| crystal | space group | method | mean distance from La to its 14 nearest neighbours [Å] | mean distance from Y to its 14 nearest neighbours [Å] |
|---|---|---|---|---|
| La3YRu4Pb4Si4 | Cm | r2SCAN meta-GGA | 3.373 | 3.334 |